According to ωB97X-D3(BJ), the gas-phase protolysis Pt(CH3)(NH2)2Cp + NH3 → Pt(NH2)3Cp + CH4 (remark: a ground state's spin is unsure) has a length of the new platinum–nitrogen bond in the first reaction product of 2.03 Å, a MBO of the newly formed Pt–N bond in product 1 of 0.90 and a Hirshfeld atomic charge of platinum in product 1 of 0.58 e.